compound; symmetry; case; measured; functional; result
tetragonal Zn6Rb3Ge2Sb4; No. 139; -; -; r²SCAN+rVV10; total magnetic moment per atom 0.00 μB/atom
monoclinic Cd2LiTe2F13; No. 5; -; -; r²SCAN+D4; calculated density 4.68 g/cm3
RbSrF3; Pnma; -; -; r²SCAN; E_form -3.66 eV/atom
15R-zinc sulphide; -; -; ZnS (zinc blende, F-43m): formation enthalpy = -49.2 kcal/mol (298 K); r²SCAN; E_form -0.98 eV/atom
rhombohedral NiMn3Si4; No. 146; -; -; r²SCAN; E_form -0.34 eV/atom
triclinic Co3Sr2O8; No. 2; element: Li; -; the filling of voids (a learned potential's choice of filling); number of Li atoms inserted per formula unit 1
hexagonal SnTlSbSe3; No. 173; -; -; r²SCAN; "calculated density 5.89 g/cm3; formation energy with respect to competing phases 35 meV/atom; cohesive energy 2.96 eV/atom"
tetragonal CaSbF7; No. 84; -; -; r²SCAN; E_form -3.02 eV/atom
MgNi11; P-3m1; -; -; r²SCAN; total magnetic moment per atom 0.60 μB/atom
Ba2EuSbO6; Fm-3m; -; -; r²SCAN; E_form -2.74 eV/atom
orthorhombic Cu2SiTe3; No. 44; -; -; r²SCAN; atomic volume 26.0 Å^3/atom
orthorhombic AlSbO4 (aluminum antimonate); No. 65; -; -; GGA-PBE; "calculated density 5.56 g/cm3; cohesive energy 5.13 eV/atom"